formula  space group  case  theory  remark  result
amorphous InGaZnO4 quenched at 3 K/ps  -  In atom (bonded to 5 O; 3.87 Å from the defect) at interstitial H (charge -1; as a hydroxyl; nearest metals Zn at 2.4 Å, Ga at 2.5 Å, In at 2.6 Å, In at 2.7 Å and Zn at 3.0 Å)  DFT (r2SCAN)  not checked against measurements; a learned potential made the glass; it may ionize in a larger cell; metals trap two of the electrons, and in HSE06 such forms are almost never as stable as charge +1; includes a lasting rearrangement of the glass; without the cell's charged background, about 0.2 eV higher per unit of positive charge; with the core hole its sign may differ  In 1s BE shift (initial state only) vs. mean In BE of the defect-free film 0.38 eV; In 1s binding energy shift in the initial-state approximation, relative to the same atom without the defect 0.10 eV
TaF(OH)⁺ formation from gas-phase TaF2(OH) (e⁻ + TaF2(OH) → TaF(OH)⁺ + F + 2e⁻)  -  -  CCSD(T)//ωB97X-D3(BJ)  not checked against measurements  0 K thermochemical limit for the reaction 14.05 eV
an extra Al atom in hydrogenated amorphous silicon carbide (SiC:H) with 42% H  -  mean over cells' lowest sites  r²SCAN+rVV10 on r²SCAN geometries  not checked against measurements; the glass is a bond-switching model  ε(0/+) − E_v 1.25 eV
gas-phase bond fission of CFBr3 yielding CBr3 + F  -  -  r²SCAN-D4//ωB97X-D3(BJ)  not checked against measurements  BDE(0 K) 4.32 eV
4H-SiC  P63mc, #186  point defect Mn_Si, h configuration on the Si sublattice, M(q = -1) = 4 μ_B, M(q = -2) = 5 μ_B  hybrid DFT (HSE06)  -  mass-weighted structural difference ΔQ = (Σ m_i ΔR_i²)^½ between charge states -1 and -2 0.74 amu^½ Å; largest shift in atomic position between the relaxed -1 and -2 charge states 0.08 angstrom
F-43m phase of InAs with Cd-for-In substitution at 6.25% of the In positions (doping level 1.1×10²¹ cm⁻³)  -  without spin-orbit coupling, r2SCAN+rVV10 cell size and shape kept as before doping, periodically spaced neutral dopants  LAK on r²SCAN geometries  not checked against measurements  calculated forbidden energy gap of the dopant-free host 0.589 eV
amorphous SiO2 with a methylated surface, used as a model of SiOCH, having 2.8 Si-CH3 and 1.4 OH per square nanometer  -  tris(dimethylamino)silane adsorbed, 1.45 nm² supercell, gas pressure 10 Pa  transition-state theory on r²SCAN+rVV10  not checked against measurements; one patch of a glass that a learned potential made; the slab may have a lower form  log10 of the equilibrium fractional coverage by the intact molecule at 250 °C, ignoring reactions -6.8
atomic H on Si-precovered Ru(0001) (11.8 Si/nm²)  -  1.02 nm² surface supercell  rev-vdW-DF2  the surface itself rearranges; the layer rearranges into a lower form than its reference  minimum bond length from adsorbed-species hydrogen to surface silicon 1.50 angstrom
sp²-bonded amorphous BN  -  one NH3 molecule, diffusion bottleneck of a single cell, in an B6N6 ring, centered 1.88 Å from the closest atom of the guest-free glass, closest contact d(H–N) = 1.82 Å  PBE0-D3(BJ) on r²SCAN+rVV10 geometries  not checked against measurements; the glass is a bond-switching model; for the intact gas, which may also react with the glass; a lower path may be missing  percolation barrier for permeation through the glass, measured from the free gas 3.10 eV; percolation barrier for diffusion through the glass, measured from the deepest site 4.67 eV
Y-substituted Pbca Hf0.5Zr0.5O2 (antipolar orthorhombic), Y/(all cations) = 6.25%, compensating O vacancy site fraction = 1.56%  -  on a (001) polar-phase template at +3% epitaxial strain, in its own energetically favored orientation, one Hf15Zr15Y2O63 quasirandom configuration  DFT (LDA)  not checked against measurements  shortest pseudocubic lattice parameter 4.861 angstrom; intermediate pseudocubic lattice parameter 5.163 angstrom; longest pseudocubic lattice constant 5.363 angstrom
diamond cubic Si  Fd-3m, #227  (V_Si–As_Si) defect complex, most stable configuration on the diffusion path  DFT (r2SCAN)  this method missed its lab check  minimum principal component of the elastic dipole tensor, charge state -1, Fermi level at the valence band maximum (positive for expansion) -10.6 eV; median eigenvalue of P_ij for q = -1 and E_F = E_v (positive = lattice expansion) -10.6 eV; highest principal component of the elastic dipole tensor, P_max (charge state -1, Fermi level at the valence band maximum, positive for expansion of the host) -1.6 eV
the gas-phase ion-pair formation e⁻ + V(O)Me3 → VMe3⁺ (rearranged) + O⁻ + e⁻  -  -  CCSD(T)//ωB97X-D3(BJ)  not checked against measurements; some of this molecule's thresholds have a large triples correction  0 K thermochemical limit for the reaction 12.38 eV
reaction H2O2 + Ge(OH)3(SGeH3) → Ge(OH)3(OOH) + SH(GeH3) in aqueous solution  -  1 M in pure H2O, no dissociation, no explicit solvent waters  ωB97M-V/C-PCM//B3LYP-D4  checked against only a few measurements  ΔG at 25 °C 18.7 kJ/mol
polar orthorhombic (Pca21) HfO2 with uncompensated vacancies on 1.56% of the O sites  -  (001) film at +2% biaxial strain, Hf32O63 cell, single domain, axis 1 the long one and 3 along the polarization as counted from fluorite  DFT (LDA)  not checked against measurements  elastic stiffness constant C11 339 GPa; elastic stiffness constant C22 388 GPa; elastic stiffness constant C33 347 GPa; elastic stiffness constant C23 117 GPa; elastic stiffness constant C13 101 GPa; elastic stiffness constant C12 117 GPa
amorphous Al2O3 surface with an OH density of 7.2 nm⁻²  -  reaction Mo(C6H6)2 → Mo(C6H6)* + C6H6 at a full inhibitor layer of acetic acid (bound by AcOH + OH* → C2H3O2* + H2O; 5.4 per nm²), less one molecule per cell,, 1.11 nm² surface unit cell  optB88-vdW//r²SCAN+rVV10  not checked against measurements; a lower path may exist; an unconfirmed saddle; one patch of a glass that a learned potential made; the reference layer relaxed to a lower form; the slab has a lower form  E_TS − E_IS, with the adsorbed state as initial state (IS) 1.63 eV
third transition state in the aqueous cleavage of the Si-Ge bond of SiH(SiH3)2-GeH3 (a cluster model of SiGe) by F⁻  -  3 further explicit waters, etchant at 1 mol/L, associative path; at this point: Si-O forms and H transfer  ωB97M-V/SMD//B3LYP-D4  -  IAO net charge q(Si) of the central atom 0.74 e; IAO-derived partial atomic charge on the Ge being displaced -0.12 e; Wiberg bond index of the forming Si–O bond 0.39